First-principles data

At the DFT-PBEsol level, CoCuO3(11-20) surface (R-3, No. 148) (d_slab = 9.7 Å) (remark: doubtful) shows a net magnetization of 0.04 μB/atom.
According to DFT-PBEsol, Co4Pt (I4/m) has a net magnetization of 1.40 μB/atom.
According to DFT-r2SCAN, Co2Ir(001) surface (C2/m, No. 12) (d_slab = 11.6 Å) has a net magnetization of 1.48 μB/atom.
At the DFT-r2SCAN level, a sheet of FeNb2S6 (C2/m) (1 layer) shows a net magnetization of 0.28 μB/atom.
At the SOGGA level, Ni5Pd7 (C2/m, No. 12) shows a net magnetization of 0.51 μB/atom.
At the DFT-PBEsol level, MnNiRh5Ta (Pmmm, No. 47) shows a net magnetization of 0.39 μB/atom.
At the DFT-PBEsol level, a (100) film of NbNi8 (about 11 Å thick ({110} on the underlying cubic axes)) shows a net magnetization of 0.24 μB/atom.
At the TASK level, FeO4V-IV(001) surface (d_slab = 9.5 Å) (remark: not the ground state) shows a net magnetization of 0.83 μB/atom.
According to HSE12s, BrCl5Cs2Os(100) surface (I4mm, No. 107) (d_slab = 10.9 Å) has a net magnetization of 0.22 μB/atom.
According to optPBE-vdW, the (10-10) surface of FeB2 (P63/mmc) (4.8 Å film) has a net magnetization of 0.17 μB/atom.
According to DFT-HSE06, Mg4ZnNi3O8 (P-6m2) has a net magnetization of 0.38 μB/atom.
At the DFT-PBEsol level, CeRbSe2(11-20) surface (R-3m, No. 166) (d_slab = 4.3 Å) shows a net magnetization of 0.25 μB/atom.